Density: calculated and measured

hexagonal Eu(OH)3. Calculations give 5.38 g/cm³ with r²SCAN+rVV10 and 5.28 g/cm³ with r²SCAN. Experiment gives 5.37 g/cm³.

La2CdO2Se2 (P42/nmc). Calculations give 6.09 g/cm³ with PBE, 6.27 g/cm³ with r²SCAN+rVV10 and 6.18 g/cm³ with r²SCAN. In the lab it is 6.239 g/cm³ (tetragonal, calculated from X-ray cell) and 6.256 g/cm³ (tetragonal, calculated from X-ray cell).

PtHgF6 (R-3). Calculations give 7.028 g/cm³ with HSE06, 7.46 g/cm³ with PBEsol and 6.87 g/cm³ with PBE. Measurements give 7.55 g/cm³ (LiSbF6 type, powder).

Hf3Al2 (P42/mnm). Calculations give 10 g/cm³ with r²SCAN and 10.08 g/cm³ with r²SCAN+rVV10. In the lab it is 9.941 g/cm³ (X-ray).

rock-salt SnP (Fm-3m). Calculations give 5.81 g/cm³ with r²SCAN, 5.928 g/cm³ with PBEsol and 5.87 g/cm³ with r²SCAN+rVV10. Measurements give 5.86 g/cm³ (NaCl type, high-pressure phase quenched to ambient, powder X-ray diffraction).

cubic SrZrO3. Calculations give 5.28 g/cm³ with r²SCAN, 5.32 g/cm³ with PBE0 and 5.346 g/cm³ with PBEsol. Measurements give 5.48 g/cm³ (cubic perovskite, pycnometry).

C (Immm). Calculations give 1.94 g/cm³ with HSE06+D3 and 1.95 g/cm³ with r²SCAN+rVV10. In the lab it is 2.25 g/cm³ (3D-polymerized body-centred orthorhombic, phase C, polycrystal, quenched from 13 GPa, 670 K, direct density measurement) and 2.3 g/cm³ (3D-polymerized body-centred orthorhombic, phase C, polycrystal, quenched from 13 GPa, 670 K, X-ray density).

tetradymite-type Bi2TeSe2. Calculations give 7.58 g/cm³ with optB86b-vdW, 7.76 g/cm³ with vdW-DF-cx and 7.25 g/cm³ with r²SCAN. Measurements give 7.94 g/cm³ (tetradymite structure, from X-ray cell).

Sr2Bi (I4/mmm). Calculations give 5.38 g/cm³ with r²SCAN, 5.614 g/cm³ with PBEsol and 5.32 g/cm³ with PBE. Experiment gives 5.75 g/cm³ (La2Sb type, X-ray diffraction).

defect chalcopyrite CdAl2S4. Calculations give 3.13 g/cm³ with r²SCAN+rVV10, 3.03 g/cm³ with HSE06 and 3 g/cm³ with PBE. In the lab it is 3.06 g/cm³ (thiogallate).

orthorhombic LaFeO3. Calculations give 6.51 g/cm³ with PBE, 6.64 g/cm³ with r²SCAN and 6.65 g/cm³ with HSE06. Measurements give 6.705 g/cm³ (orthorhombic perovskite, Pbnm, powder, XRD Rietveld refinement), 6.656 g/cm³ (orthorhombic perovskite, Pbnm setting, X-ray density) and 6.63 g/cm³ (orthorhombic).

stillwellite-type SrBPO5 (P3221). Calculations give 3.747 g/cm³ with r²SCAN and 3.728 g/cm³ with HSE06. Experiment gives 3.699 g/cm³ (trigonal, X-ray density) and 3.77 g/cm³ (trigonal, experimental density).

Al2(SeO4)3 (R-3). Calculations give 3.57 g/cm³ with HSE06 and 3.61 g/cm³ with r²SCAN. Measurements give 3.56 g/cm³ (rhombohedral, powder) and 3.62 g/cm³ (rhombohedral, powder, X-ray density).

Na2CaSiO4 (P213). Calculations give 2.89 g/cm³ with r²SCAN. Measurements give 2.79 g/cm³ (isometric).

Mg3N2 (Ia-3). Calculations give 2.86 g/cm³ with HSE06+D3, 2.75 g/cm³ with HSE06 and 2.74 g/cm³ with r²SCAN. In the lab it is 2.71 g/cm³ (specific gravity), 2.712 g/cm³ (Mn2O3 type) and 2.7 g/cm³.

kesterite Cu2ZnSnSe4 (I-4). Calculations give 5.728 g/cm³ with PBEsol, 5.426 g/cm³ with PBE and 5.54 g/cm³ with HSE06. Measurements give 5.67 g/cm³, 5.671 g/cm³ (tetragonal, single crystal, grown by Bridgman method, X-ray density) and 5.68 g/cm³ (tetragonal).